{"compound": "GaInLa₂O₆", "space_group": "No. 148", "method": "DFT-LDA", "remark": "doubtful: the cell and its end members may not have kept one structure", "E_mix (ref. LaGaO₃ and LaInO₃, both R3̄c) [meV/atom]": 10.35}